Calculations on the (010) surface of NbBr2Cl2 (Immm) with r2SCAN+rVV10 yield an E_surf of 0.15 J/m².

Calculations on Zn3Te2Se (Imm2, no. 44) with r2SCAN+rVV10 yield a formation energy from the elements of -0.62 eV atom⁻¹.

With r2SCAN+U+rVV10, we obtain for Ba2TiOF6 (C2/m, no. 12) a closest approach in energy of the next band to the lowest conduction band in the vicinity of the CBM of 0.06 eV, an electron effective mass in the lightest direction of 8.00 m0, an energy separation between the CBM and the opposite-spin conduction band edge of 0.00 eV, an interband spacing to the next-higher band at the electron band edge of 0.13 eV, a closest approach in energy of the top valence band to the next lower band around the VBM of 0.02 eV and an energy separation between the VBM and the opposite-spin valence band edge of 0.00 eV.

With r²SCAN, we obtain for a (331)-oriented surface of Sc2RuIn (Fm-3m, no. 225) a work function φ of 3.70 eV.

With r²SCAN, we obtain for a (100)-oriented surface of La3B2N4 (Immm, no. 71) an E_surf of 1.23 J/m².

Calculations on ZrGeO3 (R-3, no. 148) with r2SCAN+rVV10 yield a lattice thermal conductivity along the a axis at 300 K from the Boltzmann transport equation with r2SCAN of 8.48 W m-1 K-1, a phonon thermal conductivity along b at 300 K from r²SCAN Boltzmann transport calculations of 8.48 W m-1 K-1, a κL,c(300 K) from DFT (r2SCAN) + phonon BTE of 2.19 W m-1 K-1, a phonon mean free path at 50% cumulative lattice thermal conductivity at 300 K (BTE, r2SCAN) of 59.4 nm, a direction-averaged phonon thermal conductivity of the isotopically pure crystal at 300 K from the Boltzmann transport equation with r2SCAN of 6.44 W m-1 K-1 and a relative weight of four-phonon processes in the scattering of heat-conducting phonons at 300 K (r2SCAN Boltzmann transport) of 5.9 %.

Calculations on Cs2TiGe3O9 (P63/m, no. 176) with r2SCAN+rVV10 yield a shear modulus of 46 GPa and an elastic modulus of 114 GPa.

Calculations on BiNiIO6 (P-31c, no. 163) with r2SCAN+U yield a total magnetic moment per atom of 0.00 Bohr magnetons per atom.